Formula; Symmetry; Method; Isotropic aggregate VP [km s⁻¹]; Polycrystalline transverse sound velocity [km s⁻¹]; Debye temperature derived from elastic moduli [K]
yttrium scandium carbide (Y3Sc3C2); C2, no. 5; hybrid DFT (HSE06); 5.498; 3.238; 378.2
Sr2Ca2MgCdP4; Cm; DFT-PBEsol; 5.115; 3.028; 345.2
half-Heusler TiPtGe; F-43m; SevenNet-0 (machine-learned potential); 4.173; 1.492; 192.8
Sn7Si5; Cm; DFT-PBEsol; 4.297; 2.369; 251.7
vacancy-ordered double perovskite Rb2TiBr6; -; vdW-DF; 2.433; 1.319; 133.4
sodium lithium rhodium hydride (Na2LiRhH6); Fm-3m, no. 225; DFT (r2SCAN); 5.622; 3.505; 545.9
hafnium titanium molybdenum nitride (HfTiMo2N2); Imma, no. 74; DFT-PBEsol; 6.806; 3.837; 550.5
Li3TeF; Pm-3m, no. 221; WC; 4.939; 3.052; 408.7
ordered Ga0.5Al0.5Sb; Pmn21, no. 31; DFT-PBEsol; 4.345; 2.462; 265.8
Sr3CaMgIn3; R3m; DFT-PBEsol; 3.525; 2.056; 215.3
Sc3RhGaAl2SnGe; Pm, no. 6; DFT-PBEsol; 5.845; 3.460; 435.9
Mg4SeO3; Pm-3m; vdW-DF2; 7.454; 4.519; 628.6